First-principles data

HfPdAgIn [F4̄3m, #216] was studied in r²SCAN+rVV10, where its formation energy per atom equals -0.43 eV/atom.
BiSBr [P6₃mc, #186] (keeping the BiSeBr lattice) was studied in r²SCAN+D3(BJ), where its ⟨dNN⟩ equals 2.851 Å and its mean S-site bond distance (CN = 3) equals 2.744 Å.
Within HSE06, TiZrBi [I4/mmm, #139] is found to have a lowest zone-center optical phonon frequency (negative if imaginary) of 60.98 cm-1.
Li₉NSe₃ [Pm3̄m, #221] was studied in PBEsol, where its elastic stiffness constant C44 equals 39.92 GPa, its Hill-averaged Poisson ratio equals 0.183, its polycrystalline P-wave velocity equals 5.634 km/s, its aggregate shear-wave velocity VS equals 3.509 km/s and its θD^el equals 478.1 K.
Within r2SCAN, CdCuSb [F-43m] is found to have an atomic volume of 20.9 A^3/atom.
Within PBEsol, MgPb₂HgTe₄ [Pm, #6] is found to have an atomic volume of 34.9 A^3/atom.
Sr₂SnSiO₆ [P2₁, #4] was studied in PBEsol+D3(BJ) (remark: doubtful: it includes the strain energy of another functional's geometry), where its formation energy per atom equals -2.62 eV/atom.
Within PET-OMAD-S (machine-learned potential), InAl₃N₃As [Pm, #6] is found to have an arithmetic mean of the Voigt and Reuss shear moduli of 52.13 GPa, a Hill-averaged Young's modulus of 137.6 GPa, a Hill-averaged Poisson ratio of 0.320, an empirically predicted hardness HV of 7.872 GPa, a polycrystalline P-wave velocity of 6.543 km/s and an aggregate shear-wave velocity VS of 3.366 km/s.
Within r2SCAN, Li2TlBiO4 [I-42m] (remark: without LO-TO splitting) is found to have a highest-frequency Γ mode without LO–TO splitting of 484 cm-1.
Within SCAN+rVV10, Hf2TiAl [P4/mmm] is found to have an average DOS within approximately ±0.2 eV of the Fermi level of 0.815 states/eV per atom and a Fermi-surface average of vF of 2.457 10⁵ m/s.
Within GFN1-xTB (tight binding), Ge₃Si₇ [R3m, #160] ((0001) in-plane biaxial strain of +1.5%, no out-of-plane cell relaxation) is found to have an E_strain of 5.851 meV atom⁻¹ and an average in-plane stress (tensile positive) of 2.634 GPa.
Within HSE06, ZrCu₂ [Cmcm, #63] is found to have a calculated E_gap of 0.00 eV.